compound & space group & theory & result \\
\hline
β-cadmium uranate & - & r2SCAN shifted to the HSE06 gap & refractive index at 589 nm (along a) 2.23; refractive index at 589 nm (along b) 2.00; refractive index at 589 nm (along c) 2.29 \\
Rb2H4TeO6 & C2/c, no. 15 & r2SCAN+rVV10 shifted to the HSE06 gap & refractive index at 589 nm (along b) 1.60; refractive index at 589 nm (at 20° from a) 1.60; refractive index at 589 nm (at 14° from c) 1.62 \\
Pr6Ti2O6S7 & P21/m, no. 11 & r2SCAN shifted to the HSE06 gap & refractive index at 589 nm (at 22° from a) 2.64; refractive index at 589 nm (along b) 2.67; refractive index at 589 nm (at 29° from c) 2.81 \\
C16H20N10O4S2Zn & P-1, no. 2 & r2SCAN+rVV10 shifted to the HSE06 gap & refractive index at 589 nm (at 52° from c) 1.54; refractive index at 589 nm (at 55° from b) 1.90; refractive index at 589 nm (at 32° from a) 2.25 \\
ZnCrSnF6 & Cc, no. 9 & r2SCAN+U shifted to the HSE06 gap & refractive index at 589 nm (at 42° from a) 1.62; refractive index at 589 nm (at 37° from c) 1.63; refractive index at 589 nm (along b) 1.64 \\
Li3Y3TiS8 & R-3m, no. 166 & r2SCAN shifted to the HSE06 gap & refractive index at 589 nm (across c) 2.86; refractive index at 589 nm (along c) 2.59 \\
Nd4B4O11F2 & C2/c, no. 15 & r2SCAN shifted to the HSE06 gap & refractive index at 589 nm (nearly perpendicular to the bc plane) 1.84; refractive index at 589 nm (along b) 1.85; refractive index at 589 nm (at 6° from c) 1.88 \\
Cs2KLiSe2 & Ibam, no. 72 & r2SCAN+rVV10 shifted to the HSE06 gap & refractive index at 589 nm (along a) 2.09; refractive index at 589 nm (along b) 2.08; refractive index at 589 nm (along c) 2.07 \\
La2YCuS5 & Pnma & r2SCAN shifted to the HSE06 gap & refractive index at 589 nm (along a) 2.84; refractive index at 589 nm (along b) 2.90; refractive index at 589 nm (along c) 2.88 \\
RaReF6 & R-3m & r2SCAN shifted to the HSE06 gap & refractive index at 589 nm (across c) 1.59; refractive index at 589 nm (along c) 1.63 \\
KGa2UCl8 & P2/m, no. 10 & r2SCAN+rVV10 shifted to the HSE06 gap & refractive index at 589 nm (along b) 1.50; refractive index at 589 nm (at 36° from c) 1.52; refractive index at 589 nm (at 30° from a) 1.84 \\
Li2MgRuO4 & P2/m, no. 10 & r2SCAN shifted to the HSE06 gap & refractive index at 589 nm (at 42° from a) 2.07; refractive index at 589 nm (along b) 2.26; refractive index at 589 nm (at 24° from c) 2.36 \\
Ca2BrCl3 & R-3m & r2SCAN+rVV10 shifted to the HSE06 gap & refractive index at 589 nm (across c) 1.72; refractive index at 589 nm (along c) 1.69 \\
C5H9NO2 & P212121 & r2SCAN+rVV10 shifted to the HSE06 gap & refractive index at 589 nm (along a) 1.61; refractive index at 589 nm (along b) 1.66; refractive index at 589 nm (along c) 1.58 \\
Sm2ThS5 & Pnma, no. 62 & r2SCAN shifted to the HSE06 gap & refractive index at 589 nm (along a) 2.86; refractive index at 589 nm (along b) 2.88; refractive index at 589 nm (along c) 2.83 \\
C6H7Cl2N & P-1 & r2SCAN+rVV10 shifted to the HSE06 gap & refractive index at 589 nm (at 30° from a) 1.60; refractive index at 589 nm (at 40° from c) 1.92; refractive index at 589 nm (at 13° from b) 1.93 \\
MgV4O8 & Cm, no. 8 & r2SCAN+U shifted to the HSE06 gap & refractive index at 589 nm (along c) 2.85; refractive index at 589 nm (along b) 3.27; refractive index at 589 nm (perpendicular to the bc plane) 3.79 \\
C3H4F3NO & P21/c, no. 14 & r2SCAN+rVV10 shifted to the HSE06 gap & refractive index at 589 nm (at 18° from c) 1.41; refractive index at 589 nm (along b) 1.49; refractive index at 589 nm (at 38° from a) 1.60 \\
NaMgP & P4/nmm, no. 129 & r2SCAN shifted to the HSE06 gap & refractive index at 589 nm (across c) 2.71; refractive index at 589 nm (along c) 2.61 \\
C10H20CdN10O10 & P-1 & r2SCAN+rVV10 shifted to the HSE06 gap & refractive index at 589 nm (at 7° from a) 1.48; refractive index at 589 nm (at 23° from b) 1.82; refractive index at 589 nm (at 32° from c) 1.86 \\
RbBa2CrBr8 & P2/m, no. 10 & r2SCAN+U+rVV10 shifted to the HSE06 gap & refractive index at 589 nm (at 8° from a) 1.90; refractive index at 589 nm (along b) 1.92; refractive index at 589 nm (nearly perpendicular to the ab plane) 1.93 \\
HgIn2ZrBr6 & R3 & r2SCAN+rVV10 shifted to the HSE06 gap & refractive index at 589 nm (across c) 2.38; refractive index at 589 nm (along c) 2.49 \\
KLi2MnBr6 & P-1, no. 2 & r2SCAN+U+rVV10 shifted to the HSE06 gap & refractive index at 589 nm (at 19° from b) 1.80; refractive index at 589 nm (at 56° from c) 1.74; refractive index at 589 nm (at 52° from c) 1.97 \\
Na4AgCl5 & Immm, no. 71 & r2SCAN shifted to the HSE06 gap & refractive index at 589 nm (along a) 1.68; refractive index at 589 nm (along b) 1.70; refractive index at 589 nm (along c) 1.68 \\
Cs2TlCoF6 & Immm, no. 71 & r2SCAN+U shifted to the HSE06 gap & refractive index at 589 nm (along a) 1.76; refractive index at 589 nm (along b) 1.76; refractive index at 589 nm (along c) 1.77 \\
MnZrSe3 & C2/m, no. 12 & r2SCAN shifted to the HSE06 gap & refractive index at 589 nm (at 23° from b) 3.60; refractive index at 589 nm (at 34° from c) 3.67; refractive index at 589 nm (at 44° from a) 4.04 \\
silicon disulfide (SiS2) & C2, no. 5 & r2SCAN+rVV10 shifted to the HSE06 gap & refractive index at 589 nm (along b) 2.16; refractive index at 589 nm (at 21° from c) 2.20; refractive index at 589 nm (at 46° from a) 2.26 \\
CsCe2AgS5 & I4/mcm, no. 140 & r2SCAN+rVV10 shifted to the HSE06 gap & refractive index at 589 nm (across c) 2.91; refractive index at 589 nm (along c) 2.70 \\
K2CoSnO4 & I-4, no. 82 & r2SCAN+U shifted to the HSE06 gap & refractive index at 589 nm (across c) 1.85; refractive index at 589 nm (along c) 1.82 \\
SrPbSn2Br8 & P2/m, no. 10 & r2SCAN+rVV10 shifted to the HSE06 gap & refractive index at 589 nm (at 42° from c) 2.24; refractive index at 589 nm (along b) 2.26; refractive index at 589 nm (at 42° from a) 2.29 \\
Na3MoN3 & Cc, no. 9 & r2SCAN shifted to the HSE06 gap & refractive index at 589 nm (at 3° from c) 2.40; refractive index at 589 nm (along b) 2.41; refractive index at 589 nm (nearly perpendicular to the bc plane) 2.47 \\
Tl3Mg2SbS6 & C2/m, no. 12 & r2SCAN shifted to the HSE06 gap + spin-orbit coupling & refractive index at 589 nm (at 7° from a) 3.09; refractive index at 589 nm (nearly perpendicular to the ab plane) 3.27; refractive index at 589 nm (along b) 3.19 \\